N$_2$O$_6$Zn (space group No. 205), neutral O vacancy, 36-atom cell, chemical potentials of the pure elements
functional: LDA
remark: doubtful: it includes the strain energy of another functional's geometry
defect formation enthalpy ΔH$_f$: 1.90 eV

Sc2Sb (space group P4/nmm), (101) surface, 14.7 Å film
functional: HISS+SOC
electronic DOS in a window of about ±0.2 eV centered on the Fermi energy: 0.664 states/eV per atom

Ag8Sb (space group I4/mmm)
functional: MACE-MPA-0 (machine-learned potential)
ΔH$_f$: 0.01 eV per atom

PdPt$_3$V$_2$ (space group No. 65), (1 0 0) face, 7.7 Å thin film
functional: PBEsol
electronic DOS in a window of about ±0.2 eV centered on the Fermi energy: 1.174 states/eV per atom

SrPdP (space group P63/mmc), S substituting for P, 1 in 8
functional: vdW-DF3-opt1
remark: doubtful
substitution energy: -1.08 eV

Ta2TiO6 (space group P42/mnm), (001) surface, 13.3 Å film
functional: HSE06
electronic DOS in a window of about ±0.2 eV centered on the Fermi energy: 0.112 states/eV per atom
degree of spin polarisation around E$_F$: 100 %
largest local magnetic moment (spin contribution): 0.749 Bohr magnetons

AlAs$_6$Ga$_3$In$_2$ (space group No. 25), substitutional Se on the As site (site 4 of 4), 1/12 substitution
functional: r2SCAN
remark: doubtful
substitution energy: 0.25 eV

NiAs-type PtSn, substitutional Ir on the Pt site, 1/16 substitution
functional: r2SCAN
unit-cell edge length a: 4.127 angstrom
c-axis lattice parameter: 5.486 angstrom
⟨d⟩ from the doped site to its 8 NNs: 2.721 angstrom
relative change in volume per atom: -0.322 %

magnesium metasilicate (space group No. 44), substitutional S on the O site (site 1 of 4), 1/18 substitution
functional: HSE06
remark: doubtful: it includes the strain energy of another functional's geometry
substitution energy: 5.62 eV

P2-sodium cobalt oxide
functional: r2SCAN
average volume per atom: 9.3 Å^3/atom

Ga2SiGeO6 (space group P31m)
functional: MACE-MPA-0 (machine-learned potential)
Hill shear modulus: 57.80 GPa
VRH Young's modulus: 148.9 GPa
highest Γ-point phonon frequency of the simulation cell: 801.7 cm⁻¹
mixing energy relative to GaGeO$_3$ and GaSiO$_3$ in the P-31m structure: -14.23 meV atom⁻¹
ν$_{VRH}$: 0.288
longitudinal acoustic velocity (polycrystalline average): 6.605 km/s

Ga$_3$HfNi$_3$Zr$_2$ (space group No. 38)
functional: PBEsol
electronic DOS in a window of about ±0.4 eV centered on the Fermi energy: 0.470 states/eV per atom
mixing energy relative to HfNiGa and ZrNiGa in the P-62m structure: 0.252 meV atom⁻¹